Calculated properties

We ran band alignment in G0W0 (on r2SCAN's bands) on the (001) surface of NaTl(SO4)2 (C2/m) (remark: about 2.0 eV more on a face of like energy) and found that its G0W0 ionization potential of the most stable surface is 7.94 eV and its G0W0 electron affinity is 3.03 eV.
When the silver gallium telluride(110) surface (I-42d, #122) is calculated with band alignment in G0W0 (on r2SCAN's bands), the G0W0 ionization potential of the most stable surface is 5.80 eV and the G0W0 electron affinity is 4.52 eV.
When the (011) surface of Lu3SbO7 (Cmcm) is calculated with band alignment in G0W0 (on r2SCAN's bands), the G0W0 ionization potential of the most stable surface is 7.68 eV and the G0W0 electron affinity is 2.51 eV.
We ran band alignment in G0W0 (on r2SCAN's bands) on the (110) surface of pyrochlore Y2Ti2O7 (Fd-3m) and found that its G0W0 ionization potential of the most stable surface is 7.21 eV and its G0W0 electron affinity is 2.38 eV.
When the NbMgO4(010) surface (P-1, #2) is calculated with band alignment in G0W0 (on r2SCAN's bands), the G0W0 ionization potential of the most stable surface is 6.98 eV and the G0W0 electron affinity of the most stable surface is 1.69 eV.